Computed values

crystal & symmetry & system & theory & remark & result \\
\hline
Ge$_{3}$O$_{4}$ & P4$_{2}$/mbc & at 300 K & r2SCAN meta-GGA & - & wavenumber below which modes carry 50% of the heat in a polycrystal with 100 nm grains 66 cm-1; wavenumber below which modes carry 90% of the heat in a polycrystal with 100 nm grains 276 cm-1 \\
CsGaHP$_{3}$O$_{10}$ & C2 & p-type carriers & r2SCAN+SOC & The holes are so heavy that they may hop rather than move in bands, which the calculation assumes & 600 K Seebeck coefficient when doped to 1e+18 carriers per cubic centimeter 813 uV/K; 600 K Seebeck coefficient when doped to 1e+19 carriers per cubic centimeter 614 uV/K; 600 K Seebeck coefficient when doped to 1e+20 carriers per cubic centimeter 416 uV/K; 600 K Seebeck coefficient when doped to 1e+21 carriers per cubic centimeter 214 uV/K \\
Pr2Cu2O5 & Pbam & - & r2SCAN meta-GGA & - & first moment of the normalized praseodymium partial phonon density of states 131 cm-1; first moment of the normalized copper partial phonon density of states 229 cm-1; first moment of the normalized oxygen partial phonon density of states 373 cm-1 \\
ZnIr$_{2}$S$_{4}$ & Fd-3m & - & r2SCAN meta-GGA & - & rms deviation of sulfur atoms from their equilibrium positions along one axis at 0 K 4.3 pm; rms deviation of sulfur atoms from their equilibrium positions along one axis at 300 K 6.8 pm; rms deviation of zinc atoms from their equilibrium positions along one axis at 0 K 4.5 pm; rms deviation of zinc atoms from their equilibrium positions along one axis at 300 K 9.0 pm; rms deviation of iridium atoms from their equilibrium positions along one axis at 0 K 2.6 pm; rms deviation of iridium atoms from their equilibrium positions along one axis at 300 K 5.8 pm \\
ordered Ba$_{0.25}$Ca$_{0.75}$Se & P6$_{3}$/mmc & - & r2SCAN+rVV10 & - & ω$_{max}$ 257 cm-1; highest LO phonon frequency at Γ 257 cm-1; average phonon wavenumber 140 cm-1; Debye temp. (from avg. phonon frequency) 268 K; maximum phonon gap 0 cm-1; E$_{ZPE}$ 26.0 meV per atom \\
wurtzite GaAs & - & p-type carriers & HSE06+SOC & - & 900 K Seebeck coefficient when doped to 1e+18 carriers per cubic centimeter 581 uV/K; 900 K Seebeck coefficient when doped to 1e+19 carriers per cubic centimeter 386 uV/K; 900 K Seebeck coefficient when doped to 1e+20 carriers per cubic centimeter 208 uV/K; 900 K Seebeck coefficient when doped to 1e+21 carriers per cubic centimeter 88 uV/K \\
Co$_{2}$O(PO$_{4}$) & C2/c & at 600 K & r2SCAN+U & - & phonon thermal conductivity 3.4 W/m·K; isotopically pure lattice thermal conductivity 3.4 W/m·K; lattice thermal conductivity at a crystallite size of 100 nm 2.9 W/m·K; thermal diffusivity of the lattice 1.0 mm²/s; C$_{V}$ per unit volume 3.39 MJ/(m³ K); heat-capacity-weighted mean anharmonic linewidth relative to frequency (%) 4.4 \\
PdAg2S & Cmcm & - & r2SCAN meta-GGA & - & dω_max/dP 5.6 cm-1/GPa; mode Grüneisen parameter γ of the highest optical phonon 1.30; minimum Grüneisen coefficient of vibrational modes with wavenumbers of at least 50 cm-1 -0.02; bulk modulus B 78 GPa \\